Simulation summary

- Ag2 Bi3 (P3̄m1, #164): r2SCAN mean density of states in a window of roughly ±0.2 eV centred on EF 0.425 states/eV per atom
- Cu2 Mn1 Se4 Sn1 (I4̄2m, #121), with the lattice vectors of Cu₂MnSnS₄: PBEsol mean density of states in a window of roughly ±0.2 eV centred on EF 0.205 states/eV per atom, spin polarisation near the Fermi level 11.04 %, largest single-site spin moment (m_max) 4.372 μ_B
- BiGaSb2Te6 (R3m): LDA mean density of states in a window of roughly ±0.2 eV centred on EF 0.207 states/eV per atom
- B2 ScPt (Pm3̄m, #221): PBE mean density of states in a window of roughly ±0.2 eV centred on EF 0.629 states/eV per atom, mean carrier speed at the Fermi energy 6.868 10⁵ m/s, GH 42.18 GPa, Young's modulus (Voigt–Reuss–Hill average) 114.9 GPa, C11 177.9 GPa, C12 118.6 GPa
- C2 Nb1 Si2 Ti1 Zr2 (Pmm2, #25): PBEsol mean density of states in a window of roughly ±0.2 eV centred on EF 0.513 states/eV per atom
- ZrSiSe4 (Cmmm): PW91 mean density of states in a window of roughly ±0.2 eV centred on EF 0.180 states/eV per atom
- Mo1 Nb1 Se4 (P6̄m2, #187), (0001) in-plane biaxial strain of -3.6%, no out-of-plane cell relaxation: LDA mean density of states in a window of roughly ±0.2 eV centred on EF 0.539 states/eV per atom
- MnPdCo2 (P4mm), +1.5% uniaxial strain along [001]: PBE mean density of states in a window of roughly ±0.2 eV centred on EF 1.206 states/eV per atom, spin polarisation near the Fermi level -25.37 %, largest single-site spin moment (m_max) 3.409 μ_B, E(ε) − E(0) 0.616 meV per atom, uniaxial tensile stress (negative in compression) 0.942 GPa
- WP (I41md): PBE mean density of states in a window of roughly ±0.2 eV centred on EF 0.526 states/eV per atom, mean carrier speed at the Fermi energy 4.815 10⁵ m/s
- rutile NbO₂: r2SCAN mean density of states in a window of roughly ±0.2 eV centred on EF 0.465 states/eV per atom, GH 103.6 GPa, Young's modulus (Voigt–Reuss–Hill average) 274.2 GPa, C11 354.0 GPa, C12 262.3 GPa, C13 185.5 GPa; vs lab value: NbO2 (tetragonal, I41/a): shear modulus = 97.19 GPa (296 K, Hill average from single-crystal constants, ultrasonic pulse)
- Bi1 Mg1 Re1 Sb1 (I4/mmm, #139), under 3 GPa pressure: WC mean density of states in a window of roughly ±0.2 eV centred on EF 0.780 states/eV per atom
- Ag1 Mn1 O2 (Cmcm, #63), (001) in-plane biaxial strain of +3%, no out-of-plane cell relaxation: PBEsol (remark: doubtful) mean density of states in a window of roughly ±0.2 eV centred on EF 0.131 states/eV per atom, spin polarisation near the Fermi level 87.57 %
- Co1 Cu1 P1 Sb1 (P3m1, #156), -1% (112̄0) biaxial strain: PBE mean density of states in a window of roughly ±0.2 eV centred on EF 0.532 states/eV per atom, mean carrier speed at the Fermi energy 4.982 10⁵ m/s, E(ε) − E(0) 1.468 meV per atom, half-trace of the in-plane stress tensor (compression negative) -1.441 GPa
- Pd1 Pt1 Si1 (F4̄3m, #216), (001) in-plane biaxial strain of +3%, no out-of-plane cell relaxation: r2SCAN+rVV10 mean density of states in a window of roughly ±0.2 eV centred on EF 0.415 states/eV per atom, mean carrier speed at the Fermi energy 7.308 10⁵ m/s
- In2 Ni1 Ta1 (I4/mmm, #139): r2SCAN mean density of states in a window of roughly ±0.2 eV centred on EF 1.225 states/eV per atom, mean carrier speed at the Fermi energy 2.177 10⁵ m/s
- N2 P1 V6 (P312, #149): LDA mean density of states in a window of roughly ±0.2 eV centred on EF 0.678 states/eV per atom
- Cu1 Fe1 O1 Te1 (P4/nmm, #129), -1.2% (001) biaxial strain: rev-vdW-DF2 mean density of states in a window of roughly ±0.2 eV centred on EF 0.886 states/eV per atom, spin polarisation near the Fermi level -62.66 %, largest single-site spin moment (m_max) 2.992 μ_B, E(ε) − E(0) 3.275 meV per atom, half-trace of the in-plane stress tensor (compression negative) -2.338 GPa
- Hf1 Se4 Sn1 (Cmmm, #65), with the lattice vectors of TiSnSe₄: PBEsol mean density of states in a window of roughly ±0.2 eV centred on EF 0.162 states/eV per atom
- Al3 Zn2 (C2/m, #12): PBE mean density of states in a window of roughly ±0.2 eV centred on EF 0.354 states/eV per atom
- N4 Nb1 Zr3 (Cmmm, #65), +4.5% shear deformation between [001] and [100]: PBE mean density of states in a window of roughly ±0.2 eV centred on EF 0.396 states/eV per atom, E(ε) − E(0) 16.73 meV per atom, shear stress σs 10.15 GPa
- Fe2Co2Ni (I4mm): rSCAN mean density of states in a window of roughly ±0.2 eV centred on EF 0.695 states/eV per atom, spin polarisation near the Fermi level -63.95 %, largest single-site spin moment (m_max) 2.681 μ_B
- MoBr3 (P63/mcm), +1.6% biaxial strain in the (10-10) plane, other dimensions held: PBE+D3(BJ) mean density of states in a window of roughly ±0.2 eV centred on EF 0.137 states/eV per atom, spin polarisation near the Fermi level 26.98 %, largest single-site spin moment (m_max) 1.770 μ_B, E(ε) − E(0) 2.318 meV per atom, half-trace of the in-plane stress tensor (compression negative) 0.915 GPa
- rocksalt TiC: LDA mean density of states in a window of roughly ±0.2 eV centred on EF 0.149 states/eV per atom, GH 198.2 GPa, Young's modulus (Voigt–Reuss–Hill average) 482.8 GPa, C11 596.5 GPa, C12 129.9 GPa, C44 177.7 GPa; vs lab value: shear modulus = 186 GPa (single crystal, 298 K, carbon-deficient, C/Ti 0.91), Young's modulus = 451 GPa (NaCl type, 298 K), C11 = 500 GPa (NaCl structure), C12 = 113 GPa (NaCl structure), C44 = 175 GPa (cubic, single crystal, 298 K)
- CsCl-type CuZr, uniaxial strain ∥ [110]: +0.5%: PBEsol mean density of states in a window of roughly ±0.2 eV centred on EF 1.365 states/eV per atom, mean carrier speed at the Fermi energy 2.966 10⁵ m/s, E(ε) − E(0) 0.089 meV per atom, uniaxial tensile stress (negative in compression) 0.336 GPa
- ordered IrAuGa₁.₅Al₁.₅ (Pm, #6), uniaxial strain ∥ [001]: +1.6%: LDA mean density of states in a window of roughly ±0.2 eV centred on EF 0.217 states/eV per atom, E(ε) − E(0) 2.024 meV per atom, uniaxial tensile stress (negative in compression) 2.510 GPa
- NbP (Fm-3m): r2SCAN mean density of states in a window of roughly ±0.2 eV centred on EF 0.685 states/eV per atom, mean carrier speed at the Fermi energy 7.401 10⁵ m/s
- N2 Si1 Zn1 (P6̄m2, #187), under 1.5 GPa pressure: PBE+D3(BJ) mean density of states in a window of roughly ±0.2 eV centred on EF 0.268 states/eV per atom, mean carrier speed at the Fermi energy 5.062 10⁵ m/s
- Cr1 N4 Ti3 (C2/m, #12): optB86b-vdW mean density of states in a window of roughly ±0.2 eV centred on EF 0.361 states/eV per atom, spin polarisation near the Fermi level -31.68 %, largest single-site spin moment (m_max) 1.479 μ_B
- 1T-PtSe₂, +0.75% shear deformation between [11̄00] and [0001]: PBE+D3(BJ) mean density of states in a window of roughly ±0.2 eV centred on EF 0.245 states/eV per atom, E(ε) − E(0) 0.162 meV per atom, shear stress σs 0.341 GPa
- VMoSe4, sheet: PBEsol mean density of states in a window of roughly ±0.2 eV centred on EF 0.680 states/eV per atom, largest single-site spin moment (m_max) 0.037 μ_B
- Ge1 Si1 Ta1 Ti1 (Pmmm, #47), -1% (001) biaxial strain: r2SCAN mean density of states in a window of roughly ±0.2 eV centred on EF 0.430 states/eV per atom, E(ε) − E(0) 2.081 meV per atom, half-trace of the in-plane stress tensor (compression negative) -2.032 GPa
- Au1 In1 Sb2 (P3m1, #156): SCAN mean density of states in a window of roughly ±0.2 eV centred on EF 0.525 states/eV per atom, mean carrier speed at the Fermi energy 6.568 10⁵ m/s